First-principles data

amorphous Ta$_{2}$O$_{5}$ bearing 4.7 OH groups per square nanometer, C atom (in C8H20N2OTa; bonded to N and 3 C) of the adsorbed product of the step O-Ta(NtBu)(NEt2)2* + H2O → O-Ta(NtBu)(NEt2)(OH)* + HNEt2 (earlier: Ta(NtBu)(NEt2)3 binds at O-H and loses NEt2 as HNEt2), coverage 0.79 per nm²
functional: PBEsol ΔSCF on r²SCAN+rVV10 geometries
remark: its lab check passed, but had no case like this; one small patch, and a learned potential made the glass; the surface is metastable, as it has a lower form; the product may have lower forms
BE(C 1s) relative to E$_{vac}$ of the surface prior to adsorption (single-line experimental calibration): 290.44 eV

clean GaN(10$\bar{1}$0) slab, C atom (in C8H13Pt; bonded to 3 H and Pt; one of 2 alike) of reacted Pt(MeCp)Me3 (split into C8H13Pt (on Ga and N) and CH3 (on Ga)), coverage 1.01 per nm²
functional: HSE06 ΔSCF on r²SCAN+rVV10 geometries
remark: its lab check passed, but had no case like this; other products may be lower
BE(C 1s) relative to E$_{vac}$ of the surface prior to adsorption (single-line experimental calibration): 288.87 eV

bare 4H-SiC(11$\bar{2}$0), C atom (in CH3; bonded to 3 H, and to Si of the surface) of reacted InMe3 (split into CH3In (on C and Si), CH3 (on Si) and CH3 (on C)), coverage 0.93 per nm²
functional: r²SCAN ΔSCF on r²SCAN+rVV10 geometries
remark: its lab check passed, but had no case like this; other products may be lower
BE(C 1s) relative to E$_{vac}$ of the surface prior to adsorption (single-line experimental calibration): 288.70 eV
C 1s relative binding energy (substrate line set to zero): 0.89 eV
C 1s initial-state shift vs. the substrate line: -0.30 eV
final-state contribution to the C 1s core-level shift relative to the substrate peak: 1.19 eV

bare AlN(10-10), C atom (bonded to 3 F and C; one of 2 alike) of intact adsorbed hexafluoroacetylacetone (enol), coverage 1.08 per nm²
functional: HSE06 ΔSCF on r²SCAN+rVV10 geometries
remark: its lab check passed, but had no case like this; at best metastable, as a reacted form is lower; less sure, as electrons probably drifted into a level that the hole pulls down
BE(C 1s) relative to E$_{vac}$ of the surface prior to adsorption (single-line experimental calibration): 297.72 eV

hydroxylated monoclinic ZrO2(-111), with 4.5 bridging OH per nm², C atom (bonded to 2 H, C and Ru) of intact adsorbed RuCpEt(CO)2, coverage 0.75 per nm²
functional: PBEsol ΔSCF on r²SCAN+rVV10 geometries
remark: its lab check passed, but had no case like this
BE(C 1s) relative to E$_{vac}$ of the surface prior to adsorption (single-line experimental calibration): 289.41 eV

clean (101) face of TiO$_{2}$ in the anatase structure, C atom (bonded to 3 H and C; one of 2 alike) of intact adsorbed iPrOH, coverage 0.86 per nm²
functional: PBEsol ΔSCF on r²SCAN+rVV10 geometries
BE(C 1s) relative to E$_{vac}$ of the surface prior to adsorption (single-line experimental calibration): 290.26 eV

clean NiAl(110) slab, C atom (bonded to H and 2 C, and to Ni of the surface) of adsorbed MgCp2 (with a ligand detached from its metal), coverage 1.08 per nm²
functional: r²SCAN ΔSCF on r²SCAN+rVV10 geometries
remark: its lab check passed, but had no case like this; partly dissociated, with a bond stretched by over 18%
C 1s core-level binding energy (CLBE, Fermi-level reference, aligned to one measured peak): 284.01 eV

Ru(0001)-p(2×2)-O (θ = 1/4, hcp sites), C atom (in C12H9Co2O6; bonded to O and Co, and to O and Ru of the surface) of reacted dicobalt hexacarbonyl tert-butylacetylene (split into C12H9Co2O6 (on O and Ru) and H (on Ru)), coverage 0.57 per nm²
functional: PBEsol ΔSCF on r²SCAN+rVV10 geometries
remark: its lab check passed, but had no case like this; other products may be lower
C 1s core-level binding energy (CLBE, Fermi-level reference, aligned to one measured peak): 286.53 eV